DFT results

Compound	Symmetry	System	Theory	Substitution energy [eV]
yttrium scandium oxide (Y3ScO6)	R-3, #148	vanadium at the Sc position (site 1 of 2), sublattice concentration 1/4	HSE06 hybrid DFT	2.24